[HSE06-D3(BJ)//r²SCAN+rVV10] hydroxyl-covered (-111) face of monoclinic-phase HfO2 with 2.3 singly coordinated and 2.3 bridging OH species per nm², reaction O-H* + RuO4 → O-RuO3(OH)*, 1.31 nm² of surface per supercell (remark: not checked against measurements; other bonds change too; the reference surface relaxed to a lower form; the surface rearranged as it relaxed): adsorbed-product state energy with respect to the isolated reactants = -0.76 eV